compound  space group  system  method  remark  result  experiment
Sc3PTe  P2_1/m  (010) slab, slab thickness = 5.8 Å  HSE06 hybrid DFT  -  density of states within about 0.2 eV of the Fermi level 0.607 states/eV per atom  -
tetragonal BiOBr  P4/nmm  sheet, 2 layers  rev-vdW-DF2  -  calculated smallest direct gap 2.527 eV  bulk BiOBr (P4/nmm): smallest direct gap = 3.0 eV (293 K, optical absorption)
Ta2SnSe4  Imm2  -  HSE06 hybrid DFT  doubtful: it includes the strain energy of another functional's geometry  formation energy -0.79 eV per atom  -
BaSr2Ag6  P6/mmm  (10-10) slab, slab thickness = 7.1 Å  DFT (PBEsol)  doubtful  work function 3.39 eV  -
MgRh2NiC  P4/mmm  Co dopant on a Rh site, substituted fraction x = 1/12  HSE06 hybrid DFT  -  substitution energy 1.49 eV  -
ZrTa5Mo6  C2/m  neutral antisite Zr on the Mo sublattice (14-fold site), calculated in a cell of 24 atoms  r2SCAN+SOC  -  density of states within about 0.4 eV of the Fermi level 0.889 states/eV per atom  -
GeSi8C  Cm  -  r2SCAN meta-GGA  -  lattice constant a 19.36 Å; lattice constant b 3.697 Å; lattice constant c 5.233 Å  -
Rh3Ni7  C2/m  -  MACE-MPA-0 (machine-learned potential)  -  lowest optical phonon at the zone centre (negative if imaginary) 99.37 cm⁻¹  -